Calculated properties

PET-OMat-S (machine-learned potential) run on BaSiSe₃ [C2/m] finished: lowest optical phonon frequency at Γ (imaginary shown as negative) = 26.14 1/cm
PBEsol run on BiBa₂I [R3̄m] finished: lowest optical phonon frequency at Γ (imaginary shown as negative) = 54.22 1/cm
MACE-MPA-0 (machine-learned potential) run on Cu₂Ni₂Ir [Imm2] finished: lowest optical phonon frequency at Γ (imaginary shown as negative) = 84.07 1/cm
PET-MAD-S 1.6 (machine-learned potential) run on Au₆La₂Si [P3̄m1] finished: lowest optical phonon frequency at Γ (imaginary shown as negative) = 47.50 1/cm
PBEsol run on Pt₁₂MnTi₃ [Im3̄m] finished: lowest optical phonon frequency at Γ (imaginary shown as negative) = 76.85 1/cm
rVV10 run on C₁₄H₂₄N₂NiO₁₅P₄ [C2/c], 1.5 GPa finished: lowest optical phonon frequency at Γ (imaginary shown as negative) = 51.07 1/cm
r2SCAN run on BiIn [P4/nmm], under biaxial strain of +3% in the (100) plane finished: lowest optical phonon frequency at Γ (imaginary shown as negative) = 36.27 1/cm
SevenNet-l3i5 (machine-learned potential) run on Rb2PbSe2O8 [R-3m] finished: lowest optical phonon frequency at Γ (imaginary shown as negative) = -30.80 1/cm
MACE-MPA-0 (machine-learned potential) run on GaRh₂V [I4/mmm] finished: lowest optical phonon frequency at Γ (imaginary shown as negative) = 116.5 1/cm
MACE-MPA-0 (machine-learned potential) run on Fe₃Mn₅ [Cmmm] finished: lowest optical phonon frequency at Γ (imaginary shown as negative) = 46.28 1/cm
r2SCAN run on AlPdSr [P6̄2m] finished: lowest optical phonon frequency at Γ (imaginary shown as negative) = 49.19 1/cm
BLYP run on α-AuTi₃ finished: lowest optical phonon frequency at Γ (imaginary shown as negative) = 121.2 1/cm
SevenNet-l3i5 (machine-learned potential) run on SnAuCu₆ [P6̄m2] finished: lowest optical phonon frequency at Γ (imaginary shown as negative) = 62.79 1/cm
PBEsol run on OsFe₂B₃ [R32] finished: lowest optical phonon frequency at Γ (imaginary shown as negative) = 263.3 1/cm
SevenNet-0+D3(BJ) (machine-learned potential) run on CdMgGe₂O₄ [Pmm2] (remark: doubtful: it relaxed to a cell whose proportions differ from the given one's by over 8%) finished: lowest optical phonon frequency at Γ (imaginary shown as negative) = -200.6 1/cm
r2SCAN run on BiLiBa [P6₃/mmc] finished: lowest optical phonon frequency at Γ (imaginary shown as negative) = 55.27 1/cm
PET-OMat-S (machine-learned potential) run on Co₃Ni₂ [I4/mmm] finished: lowest optical phonon frequency at Γ (imaginary shown as negative) = 129.4 1/cm
rVV10 run on ScHI₂ [R3m] finished: lowest optical phonon frequency at Γ (imaginary shown as negative) = 72.90 1/cm
MACE-MPA-0 (machine-learned potential) run on SrNiPdAlSi [Pma2] finished: lowest optical phonon frequency at Γ (imaginary shown as negative) = 65.72 1/cm
rVV10 run on PbFe₃Te₂ [P6₃/mmc] finished: lowest optical phonon frequency at Γ (imaginary shown as negative) = 18.64 1/cm
PBEsol run on Ga₃Ge₂ [R3̄m] finished: lowest optical phonon frequency at Γ (imaginary shown as negative) = 80.50 1/cm
SevenNet-l3i5 (machine-learned potential) run on CrV₂TiC₄ [R3m] finished: lowest optical phonon frequency at Γ (imaginary shown as negative) = 87.02 1/cm
Stillinger-Weber (force field) run on Zn₃CdSeTe₃ [Amm2] finished: lowest optical phonon frequency at Γ (imaginary shown as negative) = 65.73 1/cm
SevenNet-0 (machine-learned potential) run on CrNi3Al2 [Cmmm] finished: lowest optical phonon frequency at Γ (imaginary shown as negative) = -80.67 1/cm